Cd<sub>4</sub>Hg<sub>3</sub>Se<sub>2</sub>Te<sub>5</sub> (space group P1, no. 1), neutral Cd vacancy (V<sub>Cd</sub>) (site 4 of 4), 28-atom host supercell; TASK; calculated max. energy gap near E<sub>F</sub> 0.814 eV; calculated ε(lowest unoccupied) − ε(highest occupied) 0.000 eV
LiLaPtSn (space group F-43m), Au substituting for Pt, 1 in 8; HSE06; calculated max. energy gap near E<sub>F</sub> 0.759 eV; calculated ε(lowest unoccupied) − ε(highest occupied) 0.000 eV